DFT results

Calculations on hexagonal CuS(0001) deposited on cubic HfN(100) with r2SCAN+rVV10 yield an interface separation energy of 3.43 J/m2, a minimum interfacial distance of 2.42 Å and a work function of CuS minus that of HfN of 1.58 eV.
Calculations on the TiN/ZnSe(001) contact with DFT (r2SCAN) yield an interface energy per unit area of 1.23 J/m2.